* CuCoP [P4/nmm]: HSE electronic DOS in a window of about ±0.2 eV centered on the Fermi energy 0.323 states/eV per atom, electron spin polarization in an energy window around E_F 53.34 %, max. atomic spin moment m_s 0.739 μB